Calculated properties

CdZn5STe5 in P3m1 | HSE06 hybrid DFT | calculated largest gap near EF 1.109 eV | calculated highest occupied to lowest unoccupied eigenvalue gap 1.109 eV
CdMgS2 in P3m1, substitutional Ag on the Cd site, on 1 of 9 sublattice sites | SevenNet-l3i5 (machine-learned potential) | substitution energy E_sub 1.40 eV
WMoC2 in P-3m1, (10-10) face, 7.6 Å thick layer | DFT (PBEsol) (remark: doubtful: it includes the strain energy of another functional's geometry) | surface energy σ 2.66 J m-2
tetragonal germanium dioxide, (100) face, 11.0 Å thick layer | PBE+D3(BJ) | electron affinity 6.84 eV